Ga incorporated on the Pd sublattice (Ga_Pd) in Pd2Ti (I4/mmm) (on 1 of 18 sublattice sites) was studied in DFT-PBEsol, where its ΔE_sub equals -0.79 eV.

Na incorporated on the In sublattice (Na_In) (6-fold site) in In3Se4 (R-3m) (on 1 of 12 sublattice sites) was studied in HSE06+D3(BJ) (remark: doubtful), where its ΔE_sub equals -1.54 eV.

Within AM05, Ru substituting for Pd in PdIn (Pm-3m) (1 in 16) (remark: doubtful: it includes the strain energy of another functional's geometry) is found to have a ΔE_sub of 1.26 eV.

Ca incorporated on the Ba sublattice (Ca_Ba) (20-fold site) in Pt3Ba (C2/m) (on 1 of 9 sublattice sites) was studied in MACE-MPA-0 (machine-learned potential), where its ΔE_sub equals -0.13 eV.